Simulation summary

compound & method & remark & shortest interatomic distance to Al at the top of the lowest hopping barrier [Å] & adatom height at the transition state of the easiest hop, relative to the clean surface's outermost atom [Å] & size of the adatom's Hirshfeld spin moment at the activated state of the easiest hop [μ_B] \\
\hline
single W adatom on the Al_0.75Pt_0.25 top layer of Al(111) & r2SCAN+rVV10 & the added element's arrangement is assumed & 2.47 & 1.89 & 2.47 \\